When the Ga–Ga complex (Ga$_{\mathrm{Si}}$–Ga$_{\mathrm{Si}}$) in low quartz (silicon(IV) oxide) (ground-state structure at each charge state q) is calculated with DD-r²SCAN (remark: not checked against measurements), the relaxation volume in charge state 0 is 22.6 Å3, the formation energy sensitivity to equibiaxial tensile strain in the (001) plane for the defect with charge 0, ∂E$_{form}$/∂ε is -143 meV/%, the strain derivative of the defect formation energy for uniaxial stress along [100] (tensile strain positive), charge state 0, minimum over defect orientations is -88 meV/% and the maximum ∂E$_{form}$/∂ε over orientations, uniaxial tension along [100] with lateral relaxation, charge state 0 is -14 meV/%.
When the gas-phase dissociative electron attachment e⁻ + Sb(NMe2)3 → Sb(NMe2)2 + NMe2⁻ is calculated with CCSD(T)//ωB97X-D3(BJ) (remark: not checked against measurements), the minimum energy thermochemically required for the reaction at 0 K is 1.92 eV.
We ran DFT-r2SCAN on a B atom occupying a Zn lattice site in Zn$_4$SeS$_3$ in P$\bar{4}$3m, no. 215 (alloy with ordered site occupancies) and found that its boron Bader net charge at a total defect charge of +1 is 1.30 e and its boron Bader net charge at a total defect charge of -1 is 0.76 e.
We ran r²SCAN on HSE06 geometries on the C–F complex (C$_{\mathrm{Al}}$–F$_{\mathrm{O}}$) in α-aluminum(III) oxide (charge +1, spin 1/2, about C1 symmetry, nucleus: C with 3 O at 1.39 to 1.40 Å, part of the defect and with the most spin) and found that its Voronoi atomic spin population ρ is 0.686 electrons.